Task: estimate the DD-r2SCANH with spin-orbit coupling result for K4Li3Tl2Ga3F18 (P-3m1).
Answer: computed energy band gap 8.31 eV